## Ge1 Hf1 O4 (space group #88), Ir substituting for Hf, 1 out of 10
BLYP results
remark: doubtful: it includes the strain energy of another functional's geometry
substitutional energy: 11.46 eV

## Ni3In (space group P63/mmc), W substituting for Ni, 1 in 18
HSE results
remark: doubtful
substitutional energy: 0.79 eV

## ε-GaSe, Cd substituting for Se (site 2 of 2), 1 out of 16
r2SCAN+D3(BJ) results
remark: doubtful
substitutional energy: 3.22 eV

## Hf3ZrS7Se (space group Pm), V substituting for Hf (site 2 of 3), 1 in 6
rVV10 results
substitutional energy: 2.81 eV